r²SCAN on HSE06 geometries run on rutile (titanium(IV) oxide), substitutional W impurity at the Ti site, charge 0, spin 1, about Cs symmetry, nucleus: O with 2 Ti at 1.95 to 2.00 Å and 1 W at 1.99 Å, 4.6 Å from the atom with the most spin, mean of 2 alike (remark: the sign means little, as η is near 1) finished: e²qQ/h for ¹⁷O = 1.65 MHz
r²SCAN on HSE06 geometries run on corundum (aluminum(III) oxide), Ta in an interstitial position, charge -1, spin 1, about C1 symmetry, nucleus: O with 3 Al at 1.86 to 1.94 Å and 1 Ta at 2.14 Å, 2.14 Å from the atom with the most spin (remark: this charge is never the stable one; the ground state is unsure) finished: e²qQ/h for ¹⁷O = -1.28 MHz, Voronoi spin population of the atom = 0.095 electrons
r²SCAN on HSE06 geometries run on monoclinic ZrO2 [P21/c], Os on Zr's site, charge +1, spin 3/2, about C1 symmetry, nucleus: O with 1 Os at 2.04 Å and 3 Zr at 2.23 to 2.52 Å, 2.04 Å from the atom with the most spin finished: e²qQ/h for ¹⁷O = -3.53 MHz, Voronoi spin population of the atom = 0.124 electrons
r²SCAN on HSE06 geometries run on antiferrodistortive strontium titanium trioxide, substitutional Ir impurity at the Ti site, charge +2, spin 3/2, about C1 symmetry, nucleus: O with 2 Ti at 1.91 to 2.01 Å and 2 Sr at 2.70 to 2.72 Å, 4.31 Å from the atom with the most spin, mean of 6 alike (remark: some of the distortion may be the host's own) finished: e²qQ/h for ¹⁷O = -0.81 MHz, Voronoi spin population of the atom = 0.009 electrons